DFT results

H2 on Ru(10-15) with 1.8 dmpd nm⁻² preadsorbed (1.69 nm² cell, dmpd: 2,4-dimethylpentadienyl) was studied in optB88-vdW//rev-vdW-DF2 (remark: the same calculation in rev-vdW-DF2 missed its lab check on clean surfaces; an adsorbed state may be short-lived; it may split as it lands), where its energy of adsorption (negative = exothermic) equals -0.47 eV.